First-principles data

carbon (C) in Fd-3m, Sn–vacancy pair (VC–SnC), charge +1, spin 1/2, about C2h symmetry, nucleus: C with 4 C at 1.54 to 1.55 Å, 2.41 Å from the atom with the most spin, mean of 2 alike; PBEsol on HSE06 geometries (remark: not a gapped ground state in this method); isotropic HFCC for ¹³C 8.76 MHz; dipolar ¹³C hyperfine coupling constant T (A∥ = a_iso + 2T) 2.00 MHz; Voronoi spin population of the atom 0.014 electrons
gallium zinc oxide (amorphous, 2 Ga per 1 Zn), Zn atom (bonded to 4 O; 3.34 Å from the defect) at interstitial H (charge -1; as H on metal; nearest metals Zn at 1.6 Å, Ga at 1.8 Å, Ga at 2.9 Å, Zn at 3.1 Å and Zn at 3.2 Å); r2SCAN (remark: such values missed their lab check; a learned potential made the glass; usually not the lowest form at this charge); nuclear quadrupole coupling constant C_Q of ⁶⁷Zn -29.5 MHz; η_Q 0.89
chlorinated α-Al2O3(0001) (5.1 terminal Cl/nm², 5.1 bridging OH/nm²), C atom (in C4H10AlO; bonded to 3 H and C; 0.6 Å above the adsorbate-free surface's top heavy atom) of the adsorbed product of the step O-H* + AlMe2(OiPr) → O-AlMe(OiPr)* + CH4, coverage 0.73 per nm²; r2SCAN on r2SCAN+rVV10 geometries (remark: the product may have lower forms); Bader atomic charge q(C) in the electronic ground state -0.01 e; Bader charge on core-ionised C, counting the hole's positive charge -1.13 e; increase in the adsorbate's Bader electron population with the core hole (an overestimate of the charge transfer) 0.12
SiO2-on-GaN heterostructure with (1-100) substrate orientation, N atom (bonded to 1 Si at 1.76 Å and 3 Ga at 1.93 to 2.00 Å; 2.0 Å from the defect's centre; 0.9 Å into the GaN from the interface) at a Ga dangling bond (backed by three N) (charge 0; spin moment 1 μB; 0.7 Å into the GaN from the interface) in a stack; HSE06 (remark: one small model of the interface); q_IAO(N) in the ground state -0.93 e
dimolybdenum carbide (Mo2C) in Pbcn, Li substitutional on Mo (LiMo), rich limits set by the pure elements or spontaneous vacancies, ignoring other compounds; r2SCAN (remark: not checked against measurements); solution energy of Li under Mo-rich conditions, relative to bulk Li 0.60 eV; solution energy of Li under C-rich conditions, relative to bulk Li 0.35 eV
disilicon dinitride oxide (Si2N2O) in Cmc21, Mn substitutional on Si (MnSi), charge +1, spin 1, about C1 symmetry, nucleus: Si with 1 O at 1.61 Å and 3 N at 1.71 to 1.76 Å, 3.0 Å from the atom with the most spin, mean of 2 alike; HSE06 (remark: the isotropic part lacks core polarization); weakest principal silicon-29 hyperfine coupling -5.94 MHz; intermediate-magnitude principal value of the ²⁹Si hyperfine tensor -6.14 MHz; largest-magnitude principal value of the ²⁹Si hyperfine tensor -9.20 MHz
(100)-oriented β-ZrF4 surface, reaction Zr(PEt3)* + 4 F* → Zr vacancy + ZrF4(PEt3)(g) at a top Zr atom (originally bonded to 6 F), 1.54 nm² cell; rev-vdW-DF2//r2SCAN+rVV10 (remark: not checked against measurements); desorption energy of the etching product 3.30 eV
amorphous In-Ga-Zn-O (In:Ga:Zn = 2:3:1), O atom (bonded to 2 In and 1 Ga; 3.77 Å from the defect) at an O vacancy holding two H (charge +2; as one H on metal and a hydroxyl; the missing O was bonded to 2 In and 2 Ga; nearest metals Ga at 1.9 Å, Ga at 2.4 Å, In at 2.5 Å, In at 3.0 Å and In at 3.4 Å); LAK on r2SCAN geometries (remark: such values missed their lab check; a learned potential made the glass); nuclear quadrupole coupling constant C_Q of ¹⁷O 5.75 MHz
ZnBr2/SnS2 bilayer with CdI2-type ZnBr2 over SnS2, antiparallel, in AbC BaC stacking, sites lettered from the bottom, anions in capitals, strained to a common lattice; HSE06 on r2SCAN+rVV10 geometries (remark: not checked against measurements); valence band edge position E_V relative to E_vac above the slab (at 0.32 of the path from Γ to M) -7.390 eV; projected weight of the highest-energy valence band state on layer 1 from the bottom 98 %; projected weight of the highest-energy valence band state on layer 2 from the bottom 2 %; CBM energy at the M point referenced to the top-surface vacuum level -4.924 eV; CBM weight on layer 1 from the bottom 99 %; CBM weight on layer 2 from the bottom 1 %
ferroelectric orthorhombic hafnium oxide, Ti substitutional on Hf (TiHf), charge +1, spin 1/2, about C1 symmetry, nucleus: Ti with 7 O at 1.89 to 2.26 Å, part of the defect, 2.14 Å from the atom with the most spin; HSE06 (remark: transition-metal guests' couplings missed their lab check; a lower, rearranged state exists; much of the isotropic part may be the PAW potential's error; the electron may be partly the host's own; the orbital term is left out, and may be large); smallest-magnitude principal value of the ⁴⁷Ti hyperfine tensor 2.94 MHz; principal value of A(⁴⁷Ti) with the second-largest magnitude 3.56 MHz; ⁴⁷Ti principal hyperfine coupling constant (largest in magnitude) 3.97 MHz; core spin-polarisation contribution to the ⁴⁷Ti Fermi contact term -2.13 MHz
zirconium silicate (ZrSiO4) in I41/amd, Re substitutional on Si (ReSi), in the growth that favours it most, with chemical potentials relative to the elements of -0.71 eV for Re and -5.08 eV for Si; r2SCAN with HSE06 band edges (remark: an unsure finite-size correction; not checked against measurements); energy of formation for net charge -4 with the electron chemical potential at the VBM 25.24 eV; energy of formation for net charge -5 with the electron chemical potential at the VBM 30.96 eV
I-substituted 2H-MoS2 (P63/mmc, 6.25% of the S sublattice, 2.3×10²¹ dopants/cm³), bulk layered crystal, periodic array of neutral dopants, at the undoped r2SCAN+rVV10 lattice, no spin-orbit coupling; TASK on r2SCAN+rVV10 geometries (remark: not checked against measurements; its carriers are neither clearly free nor bound); rms electron–impurity matrix element times supercell volume at momentum transfer 1.14 Å⁻¹, 0.02 eV from the band edge 45 eV Å³
W(110)-(2×1) with 0.5 ML of O in threefold hollow sites, surface W atom (bonded to 2 O and 10 W, and to N of the adsorbate; 1.1 Å below the adsorbate-free surface's top heavy atom) beside the adsorbed product of the step SiMe3(NMe2) → SiMe3* + NMe2*, coverage 0.88 per nm²; PBEsol ΔSCF on r2SCAN+rVV10 geometries (remark: its lab check passed, but had no case like this; the product may have lower forms); BE(W 4f7/2) relative to the Fermi edge with single-line experimental calibration 31.77 eV; W 4f7/2 binding energy shift relative to the substrate peak 0.38 eV
rock-salt CaO with 4 Zn for Ca in 16 formula units, one quasi-random cell, stress-free, space group P1, pseudocubic axes a ≤ b ≤ c; PBEsol (remark: not checked against measurements; functionals give different space groups); unit-cell edge length a 4.598 Å; unit-cell dimension b 4.685 Å; unit-cell edge length c 4.687 Å; cell volume per formula unit 25.24 Å³; max. cell-angle deviation from 90° 0.1 degrees
V in Im-3m, B migration by the interstitial mechanism; r2SCAN+rVV10 on rescaled r2SCAN geometries (remark: the same calculation in r2SCAN missed its lab check on diffusivities; run without spin, though r2SCAN would give the crystal moments); migration energy for three-dimensional diffusion excluding zero-point energy 0.55 eV; ZPE-corrected 3D migration barrier (ZPE from r2SCAN) 0.52 eV
TiO2 (anatase, 16 f.u. cell, 1 Ce in place of Ti), stress-free; r2SCAN+rVV10 (remark: this method missed its lab check; the rutile cell can't hold a distortion that may lower it; these methods wrongly put other TiO2 phases below rutile); energy with the rutile phase taken as zero 10.8 meV per formula unit
ordered In0.75Al0.25As in P-43m, Ir substitutional on Al (IrAl), an ordered alloy; r2SCAN+rVV10 with HSE06 band edges (remark: spin-orbit coupling matters here, and is left out; less sure for a partly filled d or f shell); (+2/+1) double donor level above the valence band 0.34 eV; (+2/+1) double donor level below the conduction band 0.70 eV; (+1/0) donor level above the valence band 0.69 eV; (+1/0) donor level below the conduction band 0.35 eV
gas-phase reaction WOF4(NH3) → WOF4 + NH3; a collision-limit estimate on CCSD(T)//PBE0-D3(BJ) (remark: not checked against measurements); log10 of the upper limit to the high-pressure-limit rate constant (s⁻¹) at 200 °C 5.1; log10 of the upper limit to the high-pressure-limit rate constant (s⁻¹) at 300 °C 7.2; log10 of the upper limit to the high-pressure-limit rate constant (s⁻¹) at 400 °C 8.6
chlorine substituting for oxygen in amorphous gallium zinc oxide with Ga:Zn = 5:1; r2SCAN (remark: a learned potential made the glass; not checked against measurements); σ of ε(+1/-1) over sites 0.34 eV
one Mg-for-Al substitution 5.7 Å deep in NiAl(100) with Al termination; rev-vdW-DF2 (remark: this method missed its lab check on pure metals; the clean slab may be magnetic); E_sub (Mg replacing Al, solid Mg and Al as references) 0.86 eV
beta-gallium oxide in C2/m, Zn substitutional on Ga paired with a F substitutional on O (ZnGa–FO), in its lowest form at each charge; HSE06 (remark: the supercell may bias an open shell's anisotropy; not checked against measurements); E_f(strained) − E_f(unstrained) for q = +1 at E_F = E_VBM, hydrostatic ΔV/V_0 = -1.5% 83 meV; E_f(strained) − E_f(unstrained) for q = +1 at E_F = E_VBM, hydrostatic ΔV/V_0 = +1.5% -84 meV; ΔE_form (-2% biaxial strain, (001) plane, q = +1, E_F at VBM) 214 meV; ΔE_form (+2% biaxial strain, (001) plane, q = +1, E_F at VBM) -171 meV; strain-induced shift in formation energy for charge state q = +1 with E_F at the valence band maximum, uniaxial stress along [100], ε = -1% 42 meV; strain-induced shift in formation energy for charge state q = +1 with E_F at the valence band maximum, uniaxial stress along [100], ε = +1% -43 meV
reaction Mo((CH3)3CN)2Cl2* → Mo(CH3C(CH2)(CH3)N)((CH3)3CN)Cl2* + H* on Mo(110) precovered with 5.7 CH3 per nm², 1.75 nm² cell; r2SCAN+rVV10//rev-vdW-DF2 (remark: the same calculation in rev-vdW-DF2 missed its lab check on clean surfaces' barriers; a ligand has nearly left the adsorbed molecule); barrier height from the adsorbed reactant to the transition state 0.95 eV
magnesium oxide (MgO) in Fm-3m, Mg monovacancy (VMg), net spin 2 μB at charge 0 and 1 μB at charge -1; DD-r2SCAN + one-dimensional multiphonon theory with HSE06 coupling (remark: from an extrapolated curve; near or past the s-wave limit, so it only shows fast capture; such values missed their lab check badly, and real capture can be far faster); direct MPE hole capture cross section at room temperature (initial charge -1) 1.9e-13 cm²
amorphous In-Ga-Zn oxide (In:Ga:Zn = 2:1:2), Zn atom (bonded to 4 O at 1.96 to 2.12 Å), defect-free, quenched sample 7; HSE06 on r2SCAN geometries (remark: such values missed their lab check; a learned potential made the glass); nuclear quadrupole coupling constant C_Q of ⁶⁷Zn -19.1 MHz